Computed values

| crystal | symmetry | functional | remark | result |
|---|---|---|---|---|
| Ti2MnNiSi2 | P2_1/m, no. 11 | r2SCAN+rVV10 | - | maximum local moment m_max 2.76 μ_B; J_s 0.00 T; magnitude of the spin polarization at the Fermi level 0.00 %; energy change from FM to the most stable non-FM ordering -57 meV per magnetic atom |
| Nb2Mn3Be | P6_3/mmc, no. 194 | DFT-r2SCAN | - | formation energy -0.08 eV/atom |
| Eu3Cu2Se4 | C2/m, no. 12 | DFT-r2SCAN | - | formation energy -1.57 eV/atom |
| FeP3O9 | Cc, no. 9 | a study of an altermagnet's splitting in HSE06 (with r2SCAN+U's k-mesh correction) | from a coarse k-mesh | HSE06-calculated average altermagnetic (AM) splitting of opposite-spin bands 0.007 eV |
| CuMg2NiO4 | Imma, no. 74 | r2SCAN+U | - | formation energy -1.99 eV/atom |
| SrMn(CO3)2 | P-1, no. 2 | r2SCAN+U | - | calculated energy gap 4.34 eV |
| Ag2InSbO6 | Fmmm, no. 69 | r2SCAN+rVV10 | - | density 7.05 g/cm^3; energy relative to competing phases 186 meV atom⁻¹; E_coh per atom 3.85 eV/atom |
| Ba3Sb2 | Pnma, no. 62 | DD-r2SCANH with spin-orbit coupling | - | smallest vertical gap relative to the band gap E_g, both from DD-r2SCANH 0.00 eV |
| Zn3O2S | P3, no. 143 | r2SCAN+rVV10 | - | volume per atom 14.0 A^3/atom |
| φ-Mn3Al10 (10-10) | - | DFT-r2SCAN | - | surface formation energy 1.37 J m⁻² |
| BiRh3S6 | P2_1/c, no. 14 | r2SCAN+rVV10 | - | volume per atom 18.3 A^3/atom |
| Mo2N3 | Cmc2_1, no. 36 | DFT-r2SCAN | - | density 4.57 g/cm^3; energy relative to competing phases 313 meV atom⁻¹; E_coh per atom 5.34 eV/atom; DOS at the Fermi level 0.49 per eV per atom |
| LaNO3 | P-1, no. 2 | the learned potential PET-MAD, at its own relaxed structure and not DFT's | - | V_0 (MLIP-relaxed structure) 13.45 A^3/atom; MLIP formation energy (MLIP-relaxed structures) -1.979 eV/atom; machine-learned force field energy above the hull of competing phases at MLFF-optimised geometries 94 meV atom⁻¹ |
| GaSe (1 2 0) | Pnnm, no. 58 | r2SCAN+rVV10 | - | surface formation energy 0.46 J m⁻² |
| MnBe4Al | P6_3mc, no. 186 | DFT-r2SCAN | - | bulk modulus K 121 GPa |
| Be4NiO5 | Pmn2_1, no. 31 | DFT-r2SCAN | - | density 3.96 g/cm^3; energy relative to competing phases 29 meV atom⁻¹; E_coh per atom 5.99 eV/atom |